Ge6Si9Sb (space group P1), middle pair
functional: r²SCAN
shortest Sb–Sb distance: 3.868 Å

Ag5Al3, (100) surface slab, approximately 9 Å in thickness, {103}-oriented in the parent tetragonal frame, gold in place of the outermost silver
functional: r²SCAN
calculated bandgap energy: 0.00 eV

RbKFe2Se4 (space group C2), Ni substituting for Fe (site 2 of 2), 1 in 8
functional: r²SCAN
net magnetic moment of the simulation cell (spin only): 2 μB
maximum site-projected spin moment: 3.415 μB

Sr4Ni4SbAs3N2 (space group P1)
functional: r²SCAN
calculated bandgap energy: 0.00 eV

CoRh4PtNi2 (space group Cm, #8)
functional: HSE06
magnetization M: 0.92 μB per atom

W3Si5C8 (space group Cm), Ga substituting for Si (site 5 of 5), 1 in 10
functional: r²SCAN
energy of substitution: 1.26 eV

CoPt2Ni2 (space group R3m, #160), (11-20) slab, thickness t = 6.6 Å
functional: r²SCAN
WF: 4.76 eV

rock-salt TiN (space group Fm-3m), La substituting for Ti, 1 in 27
functional: OFR2
mean density of states in a window of roughly ±0.4 eV centred on EF: 0.407 states/eV per atom

manganese ditelluride (space group P-3m1, #164), two-dimensional structure, 3-layer slab
functional: r2SCAN+rVV10
WF: 5.02 eV

Nb2Mo3 (space group R-3m), neutral B interstitial, 35-atom cell, Nb-rich
functional: WC
remark: doubtful: it includes the strain energy of another functional's geometry
defect formation energy: 1.04 eV

CuTiO3 (space group P-1), P substituting for O (site 3 of 3), 1 in 18
functional: HSEsol
remark: doubtful
calculated max. energy gap near EF: 1.194 eV

LaLuAl2O6 (space group Imm2, #44), neutral missing Lu atom, periodic cell with 40 atoms
functional: r²SCAN
net magnetic moment of the simulation cell (spin only): 3.001 μB
maximum site-projected spin moment: 0.437 μB

ZrTiSe3Te (space group P3m1), neutral Te-on-Ti antisite, 54-atom cell, from the pure elements
functional: PET-MAD-S 1.6 (machine-learned potential)
remark: doubtful: it includes the strain energy of another functional's geometry
defect formation energy: 3.77 eV

InGa4Al3N8 (space group Pm, #6), neutral missing Ga atom (site 4 of 4), 64-site supercell, all Δμ = 0 relative to the elemental phases
functional: vdW-DF2
remark: doubtful: it includes the strain energy of another functional's geometry
defect formation energy: 6.16 eV

Ga3Al5N4P4 (space group Pm, #6), substitutional Ge impurity at the Ga site (next to 3 N and 1 P), 1/6 substitution
functional: PBEsol
energy of substitution: 1.04 eV

Ti8Co3Ag (space group P4/mmm, #123), substitutional Cu impurity at the Ag site, 1/4 substitution
functional: PET-OMat-S (machine-learned potential)
energy of substitution: 0.05 eV

CsTlTe (space group P3m1, #156), (11-20) slab, thickness t = 9.9 Å
functional: r²SCAN
electron affinity: 1.99 eV

indium (space group Im-3m, #229), Na on a lattice site, 1/32 substitution
functional: r²SCAN
a-axis length: 3.765 Å
⟨d⟩ from the doped site to its 8 NNs: 3.366 Å
ΔV_atom/V_atom: -0.115 %

OsOCl2 (space group Immm, #71), two-dimensional structure, 3-layer slab
functional: BEEF-vdW
mean density of states in a window of roughly ±0.2 eV centred on EF: 0.226 states/eV per atom

IrNi5 (space group Cm), (010) surface, 7.6 Å film
functional: r²SCAN
mean density of states in a window of roughly ±0.2 eV centred on EF: 1.016 states/eV per atom
spin polarization P close to the Fermi level: -60.37 %
maximum site-projected spin moment: 0.996 μB

D022 VAl3 (space group I4/mmm), Mn substituting for Al (site 2 of 2), 1 in 27
functional: r²SCAN
a-axis length: 3.742 Å
c-axis length: 8.256 Å
⟨d⟩ from the doped site to its 12 NNs: 2.719 Å
ΔV_atom/V_atom: 0.054 %

Ca3Cu2 (space group P4/mbm, #127), substitutional Y impurity at the Ca site (6-fold site), 1/18 substitution
functional: HSE06
mean density of states in a window of roughly ±0.4 eV centred on EF: 0.577 states/eV per atom

post-perovskite magnesium metasilicate, substitutional As impurity at the Mg site, 1/6 substitution
functional: HSE06
energy of substitution: 8.01 eV

LiNbO3 (space group Pm)
functional: r2SCANh
calculated max. energy gap near EF: 3.202 eV
calculated energy gap between occupied and unoccupied states: 3.202 eV
expt.: LiNbO3 (R3c): band gap 4.0 eV (approximate value)